Calculated properties

## Al3CoTi4 [Cm, #8], Ir substituting for Co (Ir_Co), 1 in 5
BEEF-vdW results
remark: doubtful: it includes the strain energy of another functional's geometry
energy of substitution: -1.13 eV

## MnZnGa2 [P4/mmm], Re substituting for Mn, 1 in 8
DFT (PBEsol) results
energy of substitution: 1.02 eV

## aluminum diboride [P6/mmm, #191], Si substituting for Al (Si_Al), 1 in 8
OFR2 results
energy of substitution: 2.00 eV

## hexagonal GST-147, Ti substituting for Ge (Ti_Ge), 1 in 4
PET-OMat-S (machine-learned potential) results
remark: doubtful: it includes the strain energy of another functional's geometry
energy of substitution: -0.84 eV